| formula | system | theory | remark | shortest bond length Al-Cl [Å] | longest bond length Al-Cl [Å] | shortest bond length Al-O (to the surface) [Å] | longest bond length Al-O (to the surface) [Å] | height above the adsorbate-free surface's top heavy atom [Å] |
|---|---|---|---|---|---|---|---|---|
| hydroxylated m-ZrO<sub>2</sub>(-111) slab with 4.5 bridge-bonded OH per nm² of surface | Al atom (bonded to 3 Cl, and to 2 O of the surface) of intact adsorbed AlCl3, adsorbed at an areal density of 0.75/nm² | r2SCAN+rVV10 | a bond of the surface opens | 2.19 | 2.28 | 1.80 | 1.91 | 1.1 |